| Crystal | Symmetry | System | Theory | Nearest Br–Co separation [Å] | Nearest Br–Si separation [Å] | Distance from Br to the nearest ideal Co lattice site (vacant) [Å] |
|---|---|---|---|---|---|---|
| cobalt monosilicide | P2₁3, no. 198 | Brᵢ center, most stable site, Br next to 3 Co and 3 Si, host Co displaced off the lattice sites | r2SCAN | 2.09 | 2.26 | 0.77 |